Calculated properties

At the optB88-vdW on rev-vdW-DF2 geometries level, an ordered monolayer of the sulfonic acid C12H26O3S (R-SO3H → RSO3* + ½ H2, R = dodecyl) on unmodified copper (111) (4.55 molecules/nm², 1 per cell) (remark: this kind of calculation missed its lab check; such changes were mostly too negative; noisy by about 0.05 eV) shows a work function change upon coating of -1.42 eV.